Calculated properties

crystal  system  theory  remark  result
amorphous 5:1:6 indium-gallium-zinc oxide  In atom (with a share of the trapped electrons; neighbours O at 2.14, 2.27, 2.34 and 2.42 Å; nearest metal Zn at 2.84 Å; 1.57 Å from the defect) at an O vacancy holding one H (charge -1; as H on metal; the missing O was bonded to 2 In and 2 Zn; nearest metals In at 1.6 Å, In at 1.9 Å, In at 2.5 Å, Zn at 2.5 Å and Zn at 2.8 Å)  LAK ΔSCF on r²SCAN geometries  not checked against measurements; a learned potential made the glass; it may ionize in a larger cell; metals trap two of the electrons, and in HSE06 such forms are almost never as stable as charge +1; includes a lasting rearrangement of the glass; without the cell's charged background, about 0.2 eV higher per unit of positive charge  In 3d BE shift vs. mean In BE of the defect-free film -0.02 eV
amorphous In-Ga-Zn oxide (In:Ga:Zn = 3:1:2)  In atom (neighbours O at 2.06, 2.08, 2.08, 2.19 and 2.52 Å; nearest metal In at 3.01 Å; 2.3 Å from the defect) at an O vacancy (charge +2; the missing O was bonded to 1 In and 3 Zn; nearest metals Zn at 2.2 Å, In at 2.3 Å, Zn at 2.5 Å, Zn at 2.5 Å and Zn at 3.4 Å)  LAK ΔSCF on r²SCAN geometries  not checked against measurements; a learned potential made the glass; without the cell's charged background, about 0.2 eV higher per unit of positive charge  In 3d BE shift vs. mean In BE of the defect-free film 0.75 eV
amorphous 1:2:1 indium-gallium-zinc oxide  In atom (neighbours O at 2.08, 2.10, 2.10, 2.16, 2.22 and 2.48 Å; nearest metal In at 3.20 Å), defect-free, melt-quenched sample 4  r²SCAN ΔSCF  not checked against measurements; a learned potential made the glass  In 3d BE shift vs. mean In BE of the defect-free film -0.29 eV
InGaZnO4 in the amorphous phase  In atom (neighbours O at 2.04, 2.07, 2.08, 2.19 and 2.27 Å; nearest metal Ga at 2.92 Å; 2.31 Å from the defect) at an O vacancy (charge +2; the missing O was bonded to 2 In and 1 Ga; nearest metals In at 2.3 Å, Ga at 2.9 Å, In at 3.0 Å, Ga at 3.7 Å and Ga at 3.8 Å)  HSE06 ΔSCF on r²SCAN geometries  not checked against measurements; a learned potential made the glass; without the cell's charged background, about 0.2 eV higher per unit of positive charge  In 3d BE shift vs. mean In BE of the defect-free film 0.09 eV
a-Al2O3/a-InGaZn4O7 stack  In atom (bonded to 6 O at 2.09 to 2.48 Å; 3.6 Å into the amorphous InGaZn4O7 from the interface) in a stack  HSE06 ΔSCF  atoms' shifts narrowly missed their lab check; one small model of the interface  In 3d chemical shift from the average binding energy in the bulk-like region of the amorphous InGaZn4O7 0.05 eV
amorphous InZnO_x (In/Zn = 1/5)  random atom, without defects  HSE06 ΔSCF on r²SCAN geometries  not checked against measurements; a learned potential made the glass  average In 3d binding energy shift of 4 sites with respect to the In average in the defect-free film -0.29 eV; In 3d BE shift vs. the defect-free film's In mean (lowest of 4 sites) -0.58 eV; highest In 3d core-level shift among 4 sites, relative to the mean In 3d binding energy of the defect-free film -0.13 eV; intersite spread in the chemical shift of the In 3d photoelectron binding energy (1σ, 4 sites) 0.21 eV; average O 1s binding energy shift of 16 sites with respect to the O average in the defect-free film 0.02 eV; O 1s BE shift vs. the defect-free film's O mean (lowest of 16 sites) -0.58 eV
amorphous 1:1:4 indium-gallium-zinc oxide  In atom (with a share of the trapped electrons; neighbours O at 2.06, 2.21, 2.29 and 2.31 Å; nearest metal Zn at 2.61 Å; 2.68 Å from the defect) at interstitial H (charge -1; as a hydroxyl; nearest metals Zn at 2.4 Å, Zn at 2.6 Å, Zn at 2.6 Å, Ga at 2.7 Å and In at 2.7 Å)  LAK ΔSCF on r²SCAN geometries  not checked against measurements; a learned potential made the glass; the structure isn't a minimum in HSE06; it may ionize in a larger cell; metals trap two of the electrons, and in HSE06 such forms are almost never as stable as charge +1; without the cell's charged background, about 0.2 eV higher per unit of positive charge  In 3d BE shift vs. mean In BE of the defect-free film -0.84 eV
amorphous 2:1:3 indium-gallium-zinc oxide  metal with a share of the trapped electrons at an O vacancy (charge 0)  LAK ΔSCF on r²SCAN geometries  not checked against measurements; a learned potential made the glass; some sites may ionize in a larger cell; some sites include a lasting rearrangement of the glass  ΔEB(In 3d) relative to the In average in the defect-free film (mean of 8 sites where the atom is In) -0.49 eV; lowest In 3d chemical shift from the mean indium binding energy in the defect-free film (8 sites where the atom is indium) -0.77 eV; ΔBE(In 3d) relative to the In mean in the defect-free film (max of 8 In sites) -0.06 eV; 1-sigma scatter of the In 3d core-electron binding energy shift (ΔCEBE) across 8 sites where the atom concerned is indium 0.24 eV; mean In 3d binding energy of the 3 sites bound to 3 O minus that of all In atoms in the defect-free film -0.41 eV; mean In 3d binding energy of the 3 sites bound to 5 O minus that of all In atoms in the defect-free film -0.62 eV